{"compound": "CdTiSi2O7", "space_group": "C2", "method": "PBE0", "theoretical lowest direct bandgap [eV]": 5.292}
{"compound": "Al2 In3 P2 Sb3", "space_group": "#44", "method": "PET-OMat-S (machine-learned potential)", "bulk modulus K [GPa]": 49}
{"compound": "Co1 Ni6 Pd1", "space_group": "#123", "method": "MACE-MPA-0 (machine-learned potential)", "lowest q = 0 optical phonon frequency ν_opt (minus sign if imaginary) [1/cm]": 127.9}
{"compound": "CsNiCl3-type CsCdBr3", "system": "+5.4% shear strain between [11-20] and [1-100]", "method": "PBEsol", "strain energy [meV atom⁻¹]": 2.631, "shear stress [GPa]": 0.460}
{"compound": "Ag1 Au2 In2", "space_group": "#156", "system": "+1.5% biaxial strain in the (0001) plane", "method": "PBE+D3(BJ)", "remark": "doubtful", "D(E) averaged from about 0.2 eV below to about 0.2 eV above E_F [states/eV per atom]": 0.348}
{"compound": "Al1 In3 N6 Sc2", "space_group": "#12", "system": "+1.12% shear strain between [100] and [010]", "method": "LDA", "remark": "doubtful", "electron band mass [m_0]": 0.57}
{"compound": "O6 Pb3 S1", "system": "isolated sheet", "method": "LDA", "orientationally averaged effective hole mass (harmonic average) [m_0]": 1.208}
{"compound": "Al1 Zr2", "space_group": "#140", "system": "+1.6% biaxial strain in the (001) plane, other dimensions held", "method": "PBE", "D(E) averaged from about 0.2 eV below to about 0.2 eV above E_F [states/eV per atom]": 1.131}